First-principles data

ordered In0.5Ga0.5As [#156] by PW91 -> atomic volume 26.7 Å³/atom
SrLaFe2O6 [P4/mmm], spins ferromagnetic by PBE -> N(E) within ~0.2 eV of E_F 0.334 states/eV per atom, degree of spin polarisation around E_F -38.45 %, maximum site-projected spin moment 2.868 μB
ordered Si0.5Ge0.5 [#25], (001) in-plane biaxial strain of +0.8% by PET-OMat-S (machine-learned potential) -> lowest zone-center optical phonon frequency (negative if imaginary) 97.96 cm⁻¹
RhCuAl [#69] by SCAN -> atomic volume 13.4 Å³/atom
Sc3AlB2N6 [#8], 5 GPa by PBE -> maximum first-shell bond length around aluminum 1.883 Å, ΔV/V_0 -6.812 %
LaPb3 [Pm-3m], on the lattice of LaSn3 by AM05 -> lowest zone-center optical phonon frequency (negative if imaginary) 73.02 cm⁻¹
VZrSe4, sheet, +3.6% biaxial strain in its plane by PBEsol -> N(E) within ~0.2 eV of E_F 0.669 states/eV per atom, degree of spin polarisation around E_F 89.40 %, maximum site-projected spin moment 1.195 μB
TaPtAs2Br2 [#6] by LDA -> N(E) within ~0.2 eV of E_F 0.370 states/eV per atom
B2 MgLa [Pm-3m], -2% biaxial strain in the (001) plane by PBE+D3(BJ) -> N(E) within ~0.2 eV of E_F 0.991 states/eV per atom, average Fermi velocity 3.842 10⁵ m/s, strain energy 3.507 meV per atom, average of the two in-plane principal stresses (tension taken as positive) -0.915 GPa
ordered Mg0.5Zn0.5O [#156], (0001) in-plane biaxial strain of -2.4% by PET-OMat-S (machine-learned potential) -> strain energy 11.20 meV per atom, average of the two in-plane principal stresses (tension taken as positive) -6.144 GPa
HfPd2Te4Se2 [P3m1], +0.8% biaxial strain in the (0001) plane by rSCAN -> N(E) within ~0.2 eV of E_F 0.443 states/eV per atom
SnHgS2 [P-6m2] by LDA (remark: doubtful: the gap is so narrow that the bands may be crossed or inverted) -> computed band gap 0.03 eV
MgCdZn2O4 [#156], uniaxially strained by -2% along [1-100] by PBEsol -> harmonic average of the effective mass of holes over crystal directions 0.469 m_0, strain energy 1.643 meV per atom, σ_uniaxial (tensile > 0) -1.896 GPa
CuAu-ordered In0.5Ga0.5P by PBE -> atomic volume 23.5 Å³/atom
GaS (gallium(II) sulfide), 2D sheet by CHGNet 0.3.0+D3(BJ) (machine-learned potential) -> lowest zone-center optical phonon frequency (negative if imaginary) 38.88 cm⁻¹
W2SeTe3 [P3m1], +1.2% uniaxial strain along [11-20] by LDA -> computed band gap 0.62 eV
In3PAs2 [#156], P3m1 chemical order, 17% hetero-pairs by PET-OMat-S (machine-learned potential) -> atomic volume 28.6 Å³/atom
InGaSTe [#6] by PBE -> computed smallest direct gap 1.127 eV
VWO5 [#31] by PBEsol -> net spin moment 0.12 μB/atom
SiSn [Cm] by PBEsol -> atomic volume 26.6 Å³/atom
In4Te2SeS [#156], (0001)-plane biaxial strain: -3%, cell clamped out of plane by LDA -> strain energy 15.46 meV per atom, average of the two in-plane principal stresses (tension taken as positive) -2.903 GPa
Rh (rhodium) by revPBE -> N(E) within ~0.2 eV of E_F 1.421 states/eV per atom, average Fermi velocity 5.707 10⁵ m/s
γ-stannous fluoride [#92] by LDA -> formation energy -2.58 eV per atom; vs expt.: SnF2 (monoclinic, C2/c): formation enthalpy = -649 kJ/mol
NaAgSn [P63/mmc] by RPBE (remark: doubtful: it includes the strain energy of another functional's geometry) -> formation energy -0.10 eV per atom